Computed values

formula & space group & case & method & remark & result \\
\hline
Al$_{4}$TaTi(1 0 0) surface & P2/m & 12.1 Å film & DFT-LDA & - & surface energy γ 1.97 J m⁻² \\
Ga$_{4}$InP$_{5}$ & R3m & - & MACE-MPA-0 (machine-learned potential) & - & Voigt–Reuss–Hill shear modulus 38.85 GPa; modulus of elasticity (Hill average) 99.60 GPa; stiffness matrix element C11 131.1 GPa; stiffness matrix element C12 49.50 GPa; stiffness matrix element C13 44.93 GPa; stiffness matrix element C33 144.2 GPa \\
NiCoV$_{2}$Si$_{2}$ & R3m & neutral missing nickel atom, 24-atom cell & DFT (PBEsol) & doubtful & N(E) within ~0.4 eV of E$_{F}$ 0.576 states/eV per atom \\
W$_{3}$Se$_{5}$S & - & free-standing 2D crystal & GFN1-xTB (tight binding) & doubtful: the cell and its end members may not have kept one structure & E$_{mix}$ (reference: WS$_{2}$ and WSe$_{2}$ sheets of the same type) -1.892 meV atom⁻¹ \\